First-principles data

With ωB97M-V//ωB97X-D3(BJ), we obtain for the pre-reaction complex of the gas-phase ligand exchange GeH(CH3)3 + Al(CH3)3 → Ge(CH3)4 + AlH(CH3)2 (spin singlet) (remark: not checked against measurements) a relative enthalpy at 298 K (vs. separated reactants) of -28.0 kJ/mol.
Calculations on the reactant complex of the gas-phase oxidative addition Ru(cymene) + Si2H6 → Ru(cymene)(SiH3)2 (triplet; cymene: p-cymene) with ωB97M-V//ωB97X-D3(BJ) (ωB97X-V for some structures) (remark: not checked against measurements) yield a relative enthalpy at 298 K (vs. separated reactants) of -16.5 kJ/mol.
Calculations on the pre-reaction complex of the gas-phase protolysis W(CH3)4(NH2)2 + NH3 → W(CH3)3(NH2)3 + CH4 (spin singlet) with ωB97M-V//ωB97X-D3(BJ) (remark: not checked against measurements) yield a relative enthalpy at 298 K (vs. separated reactants) of -41.4 kJ/mol.
Calculations on the precursor complex for the gas-phase InCl3 + GeH2 → In(GeH2Cl)Cl2 insertion (spin singlet) with ωB97M-V//ωB97X-D3(BJ) (remark: not checked against measurements) yield a relative enthalpy at 298 K (vs. separated reactants) of -118.4 kJ/mol.
With PBE0-D3(BJ)//ωB97X-D3(BJ), we obtain for the product-side complex on the gas-phase ligand-exchange pathway from PtF6 + SiCl4 to PtClF5 + SiCl3F (S = 1) (remark: not checked against measurements; strong spin-orbit coupling is left out) a relative enthalpy at 298 K (vs. separated reactants) of -148.8 kJ/mol.
Calculations on the reactant complex of the gas-phase oxidative addition Ir(EtCp) + Cl2 → Ir(EtCp)Cl2 (S = 1) with PBE0-D3(BJ)//ωB97X-D3(BJ) (remark: not checked against measurements; strong spin-orbit coupling is left out) yield a relative enthalpy at 298 K (vs. separated reactants) of -16.3 kJ/mol.
With PBE0-D3(BJ)//ωB97X-D3(BJ), we obtain for the pre-reaction complex of the gas-phase protolysis AlH(CH3)(OH) + H2O → AlH(OH)2 + CH4 (spin singlet) (remark: not checked against measurements) a relative enthalpy at 298 K (vs. separated reactants) of -74.3 kJ/mol.
Calculations on the entrance-channel complex of the protolysis ScBr3(g) + CH3CH(CH3)OH(g) → Sc(CH3CH(CH3)O)Br2(g) + HBr(g) (spin singlet) with PW6B95-D3(BJ)//ωB97X-D3(BJ) (remark: not checked against measurements) yield a relative enthalpy at 298 K (vs. separated reactants) of -150.5 kJ/mol.
With PBE0-D3(BJ)//ωB97X-D3(BJ), we obtain for the reactant complex of the gas-phase abstraction Ti(CH3)Cl3 + CH3 → Ti(CH3)Cl2 + CH3Cl (doublet) (remark: not checked against measurements) a relative enthalpy at 298 K (vs. separated reactants) of -9.7 kJ/mol.
With r2SCAN-D4//ωB97X-D3(BJ), we obtain for the HfF4···SiCl3 pre-reaction complex for gas-phase abstraction leading to HfF3 + SiCl3F (in the doublet electronic state) (remark: not checked against measurements; strong spin-orbit coupling is left out) a relative enthalpy at 298 K (vs. separated reactants) of -21.0 kJ/mol.
With PW6B95-D3(BJ)//ωB97X-D3(BJ), we obtain for the reactant complex of the gas-phase abstraction Ga(C2H5)3 + NH2 → Ga(CH3CH)(C2H5)2 + NH3 (doublet) (remark: not checked against measurements) a relative enthalpy at 298 K (vs. separated reactants) of -123.5 kJ/mol.
With PBE0-D3(BJ)//ωB97X-D3(BJ), we obtain for the product complex of the gas-phase ligand exchange RuCl4 + Al(C2H5)3 → Ru(C2H5)Cl3 + Al(C2H5)2Cl (singlet) (remark: not checked against measurements; a ground state's spin is unsure) a relative enthalpy at 298 K (vs. separated reactants) of -256.4 kJ/mol.
With PBE0-D3(BJ)//ωB97X-D3(BJ), we obtain for the product-side complex on the gas-phase ligand-exchange pathway from MoOCl3 + Zn(C2H5)2 to MoO(C2H5)Cl2 + Zn(C2H5)Cl (in the doublet electronic state) (remark: not checked against measurements) a relative enthalpy at 298 K (vs. separated reactants) of -160.3 kJ/mol.
Calculations on the product complex of the gas-phase ligand exchange Cu(acac)2 + SiH2I2 → Cu(acac)I + SiH2IOC(CH3)(CHC(CH3)(O)) (doublet; acac: acetylacetonate) with ωB97M-V//ωB97X-D3(BJ) (remark: not checked against measurements) yield a relative enthalpy at 298 K (vs. separated reactants) of -77.3 kJ/mol.
With PW6B95-D3(BJ)//ωB97X-D3(BJ), we obtain for the reactant complex of the gas-phase ligand exchange HfH2I2 + AlH3 → HfH3I + AlH2I (singlet) (remark: not checked against measurements) a relative enthalpy at 298 K (vs. separated reactants) of -190.7 kJ/mol.
Calculations on the encounter complex of the gas-phase protolysis RuOF4 + CH3CH(CH3)OH → RuO(CH3CH(CH3)O)F3 + HF (spin singlet) with r2SCAN-D4//ωB97X-D3(BJ) (remark: not checked against measurements) yield a relative enthalpy at 298 K (vs. separated reactants) of -67.8 kJ/mol.